LAK on r2SCAN geometries run on In-Ga-Zn oxide (amorphous, 1:3:6 metal atomic ratio), O atom (neighbours Zn at 1.86 Å (which has 4 O), Zn at 1.89 Å (3 O), Zn at 1.90 Å (4 O); 2.72 Å from the defect) at an O vacancy holding one H (charge 0; as H on metal; the missing O was bonded to 4 Zn; nearest metals Zn at 2.0 Å, Zn at 2.0 Å, Zn at 2.0 Å, Zn at 2.2 Å and Zn at 3.2 Å) (remark: a learned potential made the glass; it may ionize in a larger cell; this form is never the stable one in HSE06) finished: s contribution to the local spin moment in the PAW sphere = 0.004 electrons, atomic p spin population (PAW sphere) = 0.045 electrons
HSE06 on r2SCAN geometries run on amorphous indium gallium oxide with an atomic In:Ga ratio of 3:1, In atom (neighbours O at 2.01, 2.07, 2.09 and 2.10 Å; nearest metal Ga at 3.23 Å; 4.42 Å from the defect) at an O vacancy (charge +1; the missing O was bonded to 3 In and 1 Ga; nearest metals Ga at 1.7 Å, In at 1.9 Å, In at 2.4 Å, In at 3.2 Å and Ga at 3.4 Å) (remark: a learned potential made the glass; it may ionize in a larger cell; this form is never the stable one in HSE06) finished: s contribution to the local spin moment in the PAW sphere = 0.006 electrons, atomic p spin population (PAW sphere) = 0.004 electrons, atomic d spin population ρd within the PAW radius = 0.001 electrons
LAK on r2SCAN geometries run on amorphous gallium zinc oxide with an atomic Ga:Zn ratio of 2:1, Zn atom (neighbours O at 1.91, 1.94, 1.97 and 2.02 Å; nearest metal Ga at 2.97 Å; 4.32 Å from the defect) at an O vacancy (charge +1; the missing O was bonded to 2 Ga and 1 Zn; nearest metals Ga at 1.8 Å, Zn at 2.4 Å, Ga at 3.0 Å, Ga at 3.1 Å and Ga at 3.2 Å) (remark: a learned potential made the glass; this form is never the stable one in HSE06) finished: s contribution to the local spin moment in the PAW sphere = 0.002 electrons, atomic p spin population (PAW sphere) = 0.002 electrons, atomic d spin population ρd within the PAW radius = 0.002 electrons
HSE06 on r2SCAN geometries run on low-density a-InGaZnO₄ (ρ = 5.24 g/cm³), In atom (neighbours O at 2.05, 2.06, 2.12, 2.16 and 2.20 Å; nearest metal Zn at 3.10 Å; 5.12 Å from the defect) at an O vacancy (charge +1; the missing O was bonded to 1 Ga and 2 Zn; nearest metals Ga at 1.5 Å, Zn at 1.8 Å, Zn at 2.1 Å, Zn at 3.4 Å and Ga at 3.6 Å) (remark: a learned potential made the glass; this form is never the stable one in HSE06) finished: s contribution to the local spin moment in the PAW sphere = 0.003 electrons, atomic p spin population (PAW sphere) = 0.002 electrons, atomic d spin population ρd within the PAW radius = 0.001 electrons
HSE06 on r2SCAN geometries run on amorphous gallium zinc oxide with an atomic Ga:Zn ratio of 1:2, Ga atom (neighbours O at 1.82, 1.84, 1.88 and 1.88 Å; nearest metal Ga at 2.83 Å; 4.14 Å from the defect) at an O vacancy (charge +1; the missing O was bonded to 1 Ga and 2 Zn; nearest metals Ga at 1.8 Å, Zn at 2.1 Å, Zn at 2.3 Å, Zn at 3.2 Å and Ga at 3.4 Å) (remark: a learned potential made the glass; it may ionize in a larger cell; this form is never the stable one in HSE06) finished: s contribution to the local spin moment in the PAW sphere = 0.005 electrons, atomic p spin population (PAW sphere) = 0.003 electrons, atomic d spin population ρd within the PAW radius = 0.001 electrons
LAK on r2SCAN geometries run on amorphous gallium zinc oxide with an atomic Ga:Zn ratio of 5:1, Zn atom (neighbours O at 1.91, 2.00 and 2.08 Å; nearest metal Ga at 2.77 Å; 3.38 Å from the defect) at an O vacancy holding one H (charge 0; as H on metal; the missing O was bonded to 3 Ga; nearest metals Ga at 1.8 Å, Ga at 1.9 Å, Ga at 2.8 Å, Ga at 2.9 Å and Zn at 3.4 Å) (remark: a learned potential made the glass; the structure isn't a minimum in HSE06; this form is never the stable one in HSE06) finished: s contribution to the local spin moment in the PAW sphere = 0.062 electrons, atomic p spin population (PAW sphere) = 0.053 electrons, atomic d spin population ρd within the PAW radius = 0.005 electrons
r²SCAN run on In-Ga-Zn oxide (amorphous, 2:1:3 metal atomic ratio), Zn atom (neighbours O at 1.89, 1.99, 2.02 and 2.04 Å; nearest metal In at 3.03 Å; 5.02 Å from the defect) at an O vacancy holding one H (charge 0; as H on metal; the missing O was bonded to 2 In and 2 Zn; nearest metals Zn at 1.9 Å, In at 2.0 Å, Zn at 2.0 Å, In at 2.5 Å and In at 3.5 Å) (remark: a learned potential made the glass; it may ionize in a larger cell; this form is never the stable one in HSE06) finished: s contribution to the local spin moment in the PAW sphere = 0.006 electrons, atomic p spin population (PAW sphere) = 0.005 electrons, atomic d spin population ρd within the PAW radius = 0.000 electrons
LAK on r2SCAN geometries run on amorphous indium gallium oxide with an atomic In:Ga ratio of 1:1, In atom (neighbours O at 2.04, 2.07 and 2.20 Å; nearest metal Ga at 3.03 Å; 1.58 Å from the defect) with the most spin in its sphere at an O vacancy holding one H (charge 0; as H on metal; the missing O was bonded to 1 In and 2 Ga; nearest metals In at 1.6 Å, Ga at 2.0 Å, Ga at 2.7 Å, Ga at 3.5 Å and In at 3.7 Å) (remark: a learned potential made the glass; this form is never the stable one in HSE06) finished: s contribution to the local spin moment in the PAW sphere = 0.166 electrons, atomic p spin population (PAW sphere) = 0.121 electrons, atomic d spin population ρd within the PAW radius = -0.009 electrons
LAK on r2SCAN geometries run on In-Ga-Zn oxide (amorphous, 1:2:1 metal atomic ratio), Zn atom (neighbours O at 1.89, 1.90, 1.93 and 2.10 Å; nearest metal Ga at 3.06 Å; 4.76 Å from the defect) at an O vacancy (charge +1; the missing O was bonded to 1 In, 1 Ga and 1 Zn; nearest metals In at 1.9 Å, Zn at 2.0 Å, Ga at 2.6 Å, Ga at 3.7 Å and Ga at 3.9 Å) (remark: a learned potential made the glass; this form is never the stable one in HSE06) finished: s contribution to the local spin moment in the PAW sphere = 0.001 electrons, atomic p spin population (PAW sphere) = 0.002 electrons, atomic d spin population ρd within the PAW radius = 0.003 electrons
r²SCAN run on In-Ga-Zn oxide (amorphous, 5:1:6 metal atomic ratio), O atom (neighbours Zn at 2.02 Å (which has 4 O), In at 2.08 Å (5 O), In at 2.33 Å (4 O), In at 2.36 Å (6 O); 4.62 Å from the defect) at an O vacancy holding one H (charge 0; as H on metal; the missing O was bonded to 3 In and 1 Zn; nearest metals Zn at 1.9 Å, In at 2.5 Å, Zn at 2.6 Å, In at 2.6 Å and In at 2.8 Å) (remark: a learned potential made the glass; the structure isn't a minimum in HSE06; it may ionize in a larger cell; this form is never the stable one in HSE06) finished: s contribution to the local spin moment in the PAW sphere = 0.008 electrons, atomic p spin population (PAW sphere) = 0.033 electrons
r²SCAN run on amorphous indium zinc oxide with an atomic In:Zn ratio of 1:2, Zn atom (neighbours O at 1.93, 1.93 and 1.94 Å; H at 1.78 Å; nearest metal Zn at 3.07 Å; 1.78 Å from the defect) at interstitial H (charge 0; as H on metal; nearest metals Zn at 1.8 Å, Zn at 1.8 Å, In at 3.0 Å, In at 3.1 Å and Zn at 3.2 Å) (remark: a learned potential made the glass; the structure isn't a minimum in HSE06; this form is never the stable one in HSE06) finished: s contribution to the local spin moment in the PAW sphere = -0.007 electrons, atomic p spin population (PAW sphere) = 0.016 electrons, atomic d spin population ρd within the PAW radius = 0.046 electrons
HSE06 on r2SCAN geometries run on amorphous indium gallium oxide with an atomic In:Ga ratio of 2:1, O atom (neighbours In at 2.11 Å (which has 5 O), In at 2.17 Å (4 O), In at 2.18 Å (6 O), In at 2.29 Å (6 O); 3.33 Å from the defect) at an O vacancy (charge +1; the missing O was bonded to 2 In and 1 Ga; nearest metals In at 1.8 Å, In at 2.1 Å, Ga at 2.6 Å, Ga at 3.2 Å and Ga at 3.4 Å) (remark: a learned potential made the glass; this form is never the stable one in HSE06) finished: s contribution to the local spin moment in the PAW sphere = 0.004 electrons, atomic p spin population (PAW sphere) = 0.041 electrons